the Si-C bond-breaking step in wet etching of low-k OSG (modeled by the SiF₃-CH₃ cluster) by aqueous F⁻ (4 further explicit waters, etchant at 1 mol/L, associative path) was studied in ωB97M-V/C-PCM//B3LYP-D4 (remark: this method missed its lab check), where its reactant-complex free energy at 25 °C, referenced to the free reactants equals 38.0 kJ/mol, its G(first intermediate, adduct) − G(separated reactants) at 25 °C equals -7.0 kJ/mol, its free energy of the second transition state (formation of the Si–O bond) relative to the isolated reactants at 25 °C equals 12.0 kJ/mol, its ΔG of the second intermediate vs. separated reactants (adduct, 25 °C) equals 11.3 kJ/mol, its Gibbs energy of the third transition state relative to the separated reactants (Si-C breaks and H transfer, 25 °C) equals 114.4 kJ/mol and its Gibbs free energy change from the separated reactants to the product complex at 25 °C equals -115.5 kJ/mol.
A surface Si atom (bonded to 3 Si, and to Cl of the adsorbate; 0.3 Å below the adsorbate-free surface's top heavy atom; one of 2 alike) beside reacted SOCl2 (split into OS (on Si) and 2 × Cl (on Si)) on clean Si(100)-p(2×2) surface with asymmetric dimers (coverage 0.85 per nm²) was studied in PBEsol ΔSCF on r2SCAN+rVV10 geometries (remark: its lab check passed, but had no case like this; other products may be lower), where its Si 2p3/2 core-level binding energy (CLBE, from the surface's pre-adsorption vacuum level, aligned to one measured peak) equals 105.04 eV and its Si 2p3/2 CLS relative to the substrate component equals 0.70 eV.
the reaction AlCpCl2* → AlCpCl* + Cl* on Al/Rh-terminated RhAl(110) was studied in rev-vdW-DF2 (remark: this method puts whole depositions too far uphill), where its ΔE_r (each adsorbed species calculated separately) equals -0.06 eV.
Within PBE0-D4//rev-vdW-DF2, solid Mo(C12H21N2)2(NtBu)O (C12H21N2 has SMILES Cc1c(C(C)(C)C)n[n-]c1C(C)(C)C) (molecular crystal, space group P-1, 4 formula units per primitive cell) (remark: the same calculation in rev-vdW-DF2 missed its lab check on differences between like compounds) is found to have a ΔE_sub (static, no vibrations) of 136.1 kJ/mol, a Δ_subH at 298 K (approximated by static Δ_subE − 2RT) of 131.1 kJ/mol and a D4 term of the sublimation energy excluding zero-point and thermal effects of 160.2 kJ/mol.
a free-standing (001) film of 6 cation layers cut from β (C2/m) Ga2O3 (indexed on a 12.2 × 3.0 × 5.8 Å cell, 2×1 cell, with 1 × (O replaced by 2 F) on each face per 37 Å² cell) was studied in r2SCAN+rVV10 (remark: not checked against measurements), where its average cation Bader charge in cation layer 1 from the surface (averaged over both surfaces) equals 1.95 e, its average cation Bader charge in cation layer 2 from the surface (averaged over both surfaces) equals 1.95 e and its average cation Bader charge in cation layer 3 from the surface (averaged over both surfaces) equals 1.95 e.
Within scalar-relativistic r2SCAN, the Ar–Ta pair (neutral atoms, isolated) (lowest electronic state found, relative to the separate atoms) (remark: not checked against measurements; lacks spin-orbit coupling, which matters here) is found to have an interaction energy ΔE_int at 1.6 Å of 13.07 eV, an interaction energy ΔE_int at 1.8 Å of 5.843 eV, an interaction energy ΔE_int at 2 Å of 2.565 eV, an interaction energy ΔE_int at 2.2 Å of 1.148 eV, an interaction energy ΔE_int at 2.4 Å of 0.555 eV and an interaction energy ΔE_int at 2.6 Å of 0.297 eV.
HfO₂, polar orthorhombic phase (Pca21) (clamped to the polar phase's (001) plane at +3% biaxial strain, in its own lowest orientation) was studied in r²SCAN (remark: not checked against measurements), where its shortest lattice parameter of the pseudocubic cell equals 4.949 Å, its intermediate pseudocubic lattice parameter equals 5.181 Å and its largest of the three pseudocubic cell lengths equals 5.404 Å.
Within harmonic transition-state theory on rev-vdW-DF2, the reaction chain-C6* → CCCC* + C2* on Al-terminated θ-CuAl2(001) (chain-C6: a chain of bare carbon atoms) (remark: this method missed its lab check on barriers; the surface itself rearranges) is found to have a log10 k_fwd (s⁻¹) at 200 °C of -2.7, a log10 k_fwd (s⁻¹) at 300 °C of 0.0, a log10 k_fwd (s⁻¹) at 400 °C of 1.9 and a log10 of the reverse rate coefficient in s⁻¹ per surface site at 300 °C, for unit coverages of the reacting species of 2.8.